r2SCAN+SOC + Boltzmann transport with a constant mean free path predicts that TaSiAs in P4/nmm (structure optimized with r2SCAN) (remark: the same calculation in r2SCAN missed its lab check; the mean Hall coefficient's sign depends on the scattering that is assumed) has a 295 K ordinary Hall coeff. (low field, B along a, − for electrons, + for holes) of -4.55 ×10⁻¹⁰ m³/C, an ordinary part of the weak-field Hall coefficient at 295 K for H//c (R_H < 0 if electron-like) of 14.8 ×10⁻¹⁰ m³/C and a directional mean of the ordinary Hall coefficient for ω_cτ ≪ 1 at 295 K (R_H < 0 for electrons) of 1.89 ×10⁻¹⁰ m³/C.
PBEsol + Boltzmann transport with a constant mean free path predicts that Mo2BC in Cmcm (r2SCAN structure, axes c < a < b) (remark: the same calculation in r2SCAN missed its lab check; the lattice has imaginary phonons at 295 K in one or more functionals; so anisotropic that a polycrystal's value can lie far from the mean) has a 295 K ordinary Hall coeff. (low field, B along a, − for electrons, + for holes) of -1.55 ×10⁻¹⁰ m³/C, a 295 K ordinary Hall coeff. (low field, B along b, − for electrons, + for holes) of -1.68 ×10⁻¹⁰ m³/C, an ordinary part of the weak-field Hall coefficient at 295 K for H//c (R_H < 0 if electron-like) of -2.70 ×10⁻¹⁰ m³/C and a directional mean of the ordinary Hall coefficient for ω_cτ ≪ 1 at 295 K (R_H < 0 for electrons) of -1.98 ×10⁻¹⁰ m³/C.
LAK + Boltzmann transport with a constant relaxation time predicts that RuB2-type OsB2 (r²SCAN geometry, a < c < b setting) (remark: the same calculation in r2SCAN missed its lab check on Hall coefficients for a constant mean free path; the mean Hall coefficient's sign depends on the scattering that is assumed) has a 295 K ordinary Hall coeff. (low field, B along a, − for electrons, + for holes) of 0.497 ×10⁻¹⁰ m³/C, a 295 K ordinary Hall coeff. (low field, B along b, − for electrons, + for holes) of 0.543 ×10⁻¹⁰ m³/C, an ordinary part of the weak-field Hall coefficient at 295 K for H//c (R_H < 0 if electron-like) of 3.39 ×10⁻¹⁰ m³/C and a directional mean of the ordinary Hall coefficient for ω_cτ ≪ 1 at 295 K (R_H < 0 for electrons) of 1.48 ×10⁻¹⁰ m³/C.
PBEsol + Boltzmann transport with a constant mean free path gives half-Heusler AgMgSb (structure optimized with r2SCAN) (remark: the same calculation in r2SCAN missed its lab check; without dispersion, so weakly bound layers or chains may lie too far apart; the mean Hall coefficient's sign depends on the scattering that is assumed) a 295 K ordinary Hall coeff. (low field, − for electrons, + for holes) of 0.772 ×10⁻¹⁰ m³/C.
r2SCAN + Boltzmann transport with a constant mean free path gives Lu8Te in P-62m (structure optimized with r2SCAN) (remark: this method missed its lab check; a component's sign depends on the scattering that is assumed; so anisotropic that a polycrystal's value can lie far from the mean) a 295 K ordinary Hall coeff. (low field, B along a, − for electrons, + for holes) of -4.04 ×10⁻¹⁰ m³/C, an ordinary part of the weak-field Hall coefficient at 295 K for H//c (R_H < 0 if electron-like) of 1.51 ×10⁻¹⁰ m³/C and a directional mean of the ordinary Hall coefficient for ω_cτ ≪ 1 at 295 K (R_H < 0 for electrons) of -2.19 ×10⁻¹⁰ m³/C.
r2SCAN + Boltzmann transport with a constant relaxation time predicts that PdNa2H2 in I4/mmm (structure optimized with r2SCAN) (remark: this method missed its lab check on Hall coefficients for a constant mean free path; so anisotropic that a polycrystal's value can lie far from the mean) has a 295 K ordinary Hall coeff. (low field, B along a, − for electrons, + for holes) of -99.6 ×10⁻¹⁰ m³/C, an ordinary part of the weak-field Hall coefficient at 295 K for H//c (R_H < 0 if electron-like) of -12.8 ×10⁻¹⁰ m³/C and a directional mean of the ordinary Hall coefficient for ω_cτ ≪ 1 at 295 K (R_H < 0 for electrons) of -70.7 ×10⁻¹⁰ m³/C.
r2SCAN + Boltzmann transport with electron-phonon scattering predicts that Cr2Ti in Fd-3m (remark: this method missed its lab check on Hall coefficients for a constant mean free path) has a 295 K ordinary Hall coeff. (low field, − for electrons, + for holes) of 1.10 ×10⁻¹⁰ m³/C and a Hall mobility limited by electron-phonon scattering at T = 295 K of 7.9 cm² V⁻¹ s⁻¹.
PBEsol + Boltzmann transport with a constant mean free path gives RhIn3 in P42/mnm (r2SCAN structure) (remark: the same calculation in r2SCAN missed its lab check; a component's sign depends on the scattering that is assumed) a 295 K ordinary Hall coeff. (low field, B along a, − for electrons, + for holes) of 4.99 ×10⁻¹⁰ m³/C, an ordinary part of the weak-field Hall coefficient at 295 K for H//c (R_H < 0 if electron-like) of -20.1 ×10⁻¹⁰ m³/C and a directional mean of the ordinary Hall coefficient for ω_cτ ≪ 1 at 295 K (R_H < 0 for electrons) of -3.37 ×10⁻¹⁰ m³/C.
HSE06 + Boltzmann transport with a constant mean free path predicts that ScPtSi in Pnma (r2SCAN structure, axes b < a < c) (remark: the same calculation in r2SCAN missed its lab check; so anisotropic that a polycrystal's value can lie far from the mean) has a 295 K ordinary Hall coeff. (low field, B along a, − for electrons, + for holes) of 3.73 ×10⁻¹⁰ m³/C, a 295 K ordinary Hall coeff. (low field, B along b, − for electrons, + for holes) of 3.67 ×10⁻¹⁰ m³/C, an ordinary part of the weak-field Hall coefficient at 295 K for H//c (R_H < 0 if electron-like) of 3.16 ×10⁻¹⁰ m³/C and a directional mean of the ordinary Hall coefficient for ω_cτ ≪ 1 at 295 K (R_H < 0 for electrons) of 3.52 ×10⁻¹⁰ m³/C.
r2SCAN + Boltzmann transport with a constant mean free path gives BiCu in Pmma (crystal structure from r2SCAN, cell edges b, a, c in order of increasing length) (remark: this method missed its lab check; without dispersion, so weakly bound layers or chains may lie too far apart; the bands' parts of the mean Hall coefficient nearly cancel, so unequal scattering could change even its sign; so anisotropic that a polycrystal's value can lie far from the mean) a 295 K ordinary Hall coeff. (low field, B along a, − for electrons, + for holes) of 3.17 ×10⁻¹⁰ m³/C, a 295 K ordinary Hall coeff. (low field, B along b, − for electrons, + for holes) of -6.58 ×10⁻¹⁰ m³/C, an ordinary part of the weak-field Hall coefficient at 295 K for H//c (R_H < 0 if electron-like) of 1.13 ×10⁻¹⁰ m³/C and a directional mean of the ordinary Hall coefficient for ω_cτ ≪ 1 at 295 K (R_H < 0 for electrons) of -0.760 ×10⁻¹⁰ m³/C.
r2SCAN + Boltzmann transport with electron-phonon scattering predicts that Nb (remark: this method missed its lab check on Hall coefficients for a constant mean free path; the phonons aren't converged) has a 295 K ordinary Hall coeff. (low field, − for electrons, + for holes) of 0.823 ×10⁻¹⁰ m³/C and a Hall mobility limited by electron-phonon scattering at T = 295 K of 4.2 cm² V⁻¹ s⁻¹.
r2SCAN + Boltzmann transport with a constant relaxation time gives AlB2 in P6/mmm (structure optimized with r2SCAN) (remark: this method missed its lab check on Hall coefficients for a constant mean free path) a 295 K ordinary Hall coeff. (low field, B along a, − for electrons, + for holes) of -1.35 ×10⁻¹⁰ m³/C, an ordinary part of the weak-field Hall coefficient at 295 K for H//c (R_H < 0 if electron-like) of 0.623 ×10⁻¹⁰ m³/C and a directional mean of the ordinary Hall coefficient for ω_cτ ≪ 1 at 295 K (R_H < 0 for electrons) of -0.690 ×10⁻¹⁰ m³/C.